With ωB97X-D3(BJ), we obtain for the entrance-channel complex of the gas-phase Zr(OH)3Cl + H2O → Zr(OH)4 + HCl protolysis (2S+1 = 1) a r_Zr–Cl (bond cleaved in the reaction) of 2.42 angstrom, a Zr–Cl Mayer BO (bond cleaved in the reaction) of 0.86, a r_H–O (bond cleaved in the reaction) of 0.97 angstrom, a H–O Mayer BO (bond cleaved in the reaction) of 0.95, a zirconium–oxygen distance for the bond that the reaction forms of 2.43 angstrom and a Zr–O Mayer BO (bond made in the reaction) of 0.30.